Calculated properties

Compound; Symmetry; Case; Functional; Remark; Result
RbAu; Pm-3m; -3% biaxial strain in the (001) plane; DFT (r2SCAN); -; "energy relative to the unstrained cell 5.338 meV/atom; mean in-plane stress, positive in tension -0.799 GPa"
Mg4HfTiS8; P2221; -; DFT-PBEsol; -; formation energy -1.42 eV/atom
ZrSnO4; Cmmm; (010) plane strained biaxially by -2%; rigid-ion Morse (force field); -; volume 12.0 Å³/atom
hexagonal Na3Bi; P6_3/mmc; -; DFT-PBEsol; -; volume 30.6 Å³/atom
BiSbS3; -; two-dimensional crystal, both in-plane lattice constants changed by +1.6%; DFT (LDA); doubtful; ionization energy 6.31 eV
AlBN2; P3m1; -; DFT-PBE; -; "lowest optical phonon at the zone centre (negative if imaginary) 304.8 cm⁻¹; mean electronic relative permittivity 4.904"
Cd2Zn3SeTe4; R3m; under uniaxial strain of -0.8% in the [1-100] direction; DFT-PBEsol; -; volume 29.1 Å³/atom
ordered W0.5Mo0.5Co; Cmmm; keeping the TaMoCo2 lattice; SCAN; -; "density of states within about 0.2 eV of the Fermi level 0.863 states/eV per atom; mean Fermi velocity 3.876 10⁵ m/s; spin polarisation near the Fermi level -17.56 %; largest spin moment on one atom 0.818 μB"
ordered In0.5Al0.5N; Cm; (100)-plane biaxial strain: +2.4%, cell clamped out of plane; DFT-PBEsol; -; "energy relative to the unstrained cell 16.32 meV/atom; mean in-plane stress, positive in tension 8.603 GPa"
TaNb2C3; Immm; +1.5% [010]/[100] shear strain; DFT (r2SCAN); -; "density of states within about 0.2 eV of the Fermi level 0.320 states/eV per atom; energy relative to the unstrained cell 1.392 meV/atom; shear stress 2.682 GPa"
Mn2AsBr; P3m1; at 1 GPa; DFT (LDA); -; "density of states at the Fermi level 0.625 states/eV per atom; mean Fermi velocity 1.739 10⁵ m/s; largest spin moment on one atom 3.540 μB"
simple cubic Sb; -; -; DFT (LDA); -; mean Fermi velocity 15.95 10⁵ m/s